Within PBE+D3(BJ), In2SeS (space group P-6m2) (remark: doubtful) is found to have a density of 5.066 g/cm³ and a lattice constant c of 16.48 Å. Within PBEsol, orthorhombic BeN2Si (space group Pna21) is found to have a density of 3.242 g/cm³, a mean distance to the nearest neighbour of 1.745 Å, a lattice constant a of 4.973 Å, a lattice constant b of 5.740 Å, a lattice constant c of 4.673 Å and a mean distance from the Be site to its 4 nearest neighbours of 1.765 Å. In experiments on it, the density is 3.24 g/cm³ (298 K, X-ray) and a = 2.869, c = 4.668 Å (mean value; basic cell, superstructure ignored, on the paper's own axes).